Calculated properties

According to HSEsol, a (100)-oriented surface of NaH3ZnO3 (No. 106) (10.7 Å film) has an ionization energy of 6.57 eV. At the GFN1-xTB (tight binding) level, a neutral missing Se atom (site 5 of 6) in Pt5S3Se6Te (No. 156) (45-atom cell) shows a density of states within about 0.4 eV of the Fermi level of 0.328 states/eV per atom. According to HSE06, scandium monosulfide (No. 194) has a density of states within about 0.4 eV of the Fermi level of 0.329 states/eV per atom. According to SCAN+rVV10, the (001) surface of BiAsS3 (Pnma) (19.5 Å film) has an ionization energy of 5.68 eV.